Computed values

crystal & space group & case & functional & remark & ⁶⁹Ga isotropic hyperfine coupling [MHz] & ⁶⁹Ga anisotropic hyperfine parameter b (A∥ = a + 2b) [MHz] \\
\hline
beta-Ga$_2$O$_3$ & C2/m, no. 12 & S$_\text{O}$-V$_\text{Ga}$ pair, charge 0, spin 1/2, on the Ga site with 4 O at a mean 1.84 Å and the O site with 3 Ga at a mean 1.87 Å, about C1 symmetry, nucleus: Ga with 3 O at 1.83 to 1.87 Å and 1 S at 2.30 Å, 2.3 Å from the atom with the most spin & PBEsol on HSE06 geometries & a lower, rearranged state exists; the isotropic part lacks core polarization & -58.7 & 3.28 \\
wurtzite GaN & P63mc & As on N's site next to Mn on Ga's site, charge -1, spin 5/2, about C3v symmetry, nucleus: Ga with 3 N at 1.94 to 1.95 Å and 1 As at 2.25 Å, 3.84 Å from the atom with the most spin, mean of 3 alike & HSE06 hybrid DFT & the isotropic part lacks core polarization & 9.66 & 0.75 \\